Simulation summary

[r2SCAN] TaRu4NiAl2 [R-3m]: V/N = 13.6 Å^3/atom
[DD-PBE0] C14H14N4O4 [P-1, #2], +4.5% biaxial strain in the (100) plane, other dimensions held: computed lowest direct bandgap = 5.196 eV
[PBEsol] TiCu5 intermetallic [F-43m, #216]: lowest zone-centre optic mode frequency (negative when imaginary) = 70.61 cm^-1
[LDA] ScMnAu2 intermetallic [P4/mmm, #123] (remark: not the ground state): D(E) averaged from about 0.2 eV below to about 0.2 eV above EF = 1.054 states/eV per atom, mean Fermi velocity ⟨vF⟩ = 3.449 10⁵ m/s, spin polarisation near the Fermi level = -35.46 %, maximum spin magnetic moment on a single atom = 3.439 Bohr magnetons